First-principles data

* ZnCd2STe2 (Cm, #8), (010) surface plane, 6.6 Å thin film: LDA theoretical Eg 1.49 eV